| formula | space group | functional | remark | top zone-centre optical mode [1/cm] |
|---|---|---|---|---|
| CdHg2Zn2Te5 | C2 | Stillinger-Weber (force field) | without LO-TO splitting | 262 |
| AlPt5 | P4/mmm, tetragonal | DFT-PBEsol | without LO-TO splitting | 350 |
| RhPd8 | I4/mmm | DFT-PBEsol | without LO-TO splitting | 205 |
| NiPdF2 | R-3m, rhombohedral | DFT-PBEsol | without LO-TO splitting | 369 |
| NiPd2Co2 | R3m, rhombohedral | DFT-PBEsol | without LO-TO splitting | 291 |
| Al7Au2Sr3 | R-3m, rhombohedral | PET-OMat-S (machine-learned potential) | without LO-TO splitting | 291 |
| Ga4Ta2Sc | I4/mmm, tetragonal | MACE-MPA-0 (machine-learned potential) | without LO-TO splitting | 199 |
| AlZn5Ag4 | P4/mmm, tetragonal | PET-MAD-S 1.6 (machine-learned potential) | without LO-TO splitting | 235 |
| HgGe2S2 | R-3m, rhombohedral | PET-OMAD-S (machine-learned potential) | without LO-TO splitting | 331 |
| Sr2Cu2HfSe5 | C2/m | DFT-PBEsol | without LO-TO splitting | 215 |
| Pt2RhRu5 | P3m1, trigonal | PET-OMAD-S (machine-learned potential) | without LO-TO splitting | 269 |
| ordered Hg0.5Zn0.5S0.75Se0.25 | Cm, monoclinic | DFT-PBEsol | without LO-TO splitting | 308 |
| Ag2GeS3 | Cc, monoclinic | MACE-MPA-0 (machine-learned potential) | without LO-TO splitting | 379 |
| SnIrCa | P-62m, hexagonal | MACE-MPA-0 (machine-learned potential) | without LO-TO splitting | 182 |
| CuLi5O4 | C2/m, monoclinic | DFT-PBEsol | without LO-TO splitting | 636 |
| ScLa4 | I4/mmm, tetragonal | DFT-PBEsol | without LO-TO splitting | 140 |